Compound & Space group & Case & Method & Remark & Result \\
\hline
freestanding (001)-oriented film of θ-phase Al₂O₃ (C2/m, 6 cation layers thick) & - & 2×1 slab with HCl adsorbed on both sides, 2 per 34 Å² on each, indexed to a 11.8 × 2.9 × 5.6 Å cell & r2SCAN+rVV10 & not checked against measurements & effective coordination number (ECN) in cation layer 1 from the surface, top and bottom averaged 4.9; effective coordination number (ECN) in cation layer 2 from the surface, top and bottom averaged 4.9; effective coordination number (ECN) in cation layer 3 from the surface, top and bottom averaged 4.9 \\
complex of one oxygen vacancy and 2 hydrogen atoms near the a-HfO₂/a-In₂O₃ interface & - & z = 0.6 Å into amorphous In₂O₃, with z = 0 at interface 1 & hybrid DFT (HSE06) & one site in one model; the passivant doesn't stay bonded at the defect & total spin moment in charge state +2 0.00 μ_B \\
Ba1 Cu2 Sb2 & P4/nmm, #129 & relaxed using the r2SCAN functional & DFT (r2SCAN) & - & product of bulk resistivity and electron mean free path for current along a, with constant mean free path 15.0 ×10⁻¹⁶ Ω m²; c-axis ρ₀λ figure of merit in the constant-mean-free-path approximation 56.8 ×10⁻¹⁶ Ω m²; resistivity × mean free path (constant MFP, based on direction-averaged conductivity) 19.8 ×10⁻¹⁶ Ω m² \\
C1 W2 & P3̄1m, #162 & Mo in solid solution, rich limits from the elemental reference phases or the onset of spontaneous vacancy formation, neglecting secondary compound phases & DFT (r2SCAN) & this method missed its lab check & activation energy for W-vacancy-mediated diffusion at equilibrium under W-rich conditions, referenced to the most stable site 4.14 eV; equilibrium E_a for W-vacancy-assisted diffusion from the ground-state site, C-rich 4.10 eV \\